1. Fe8Co2Pd4CuNi (space group I4/mmm): N12 (remark: doubtful: it includes the strain energy of another functional's geometry) energy of mixing from Fe4CoPd2Ni and Fe4CoPd2Cu in the P4/mmm structure -0.080 meV/atom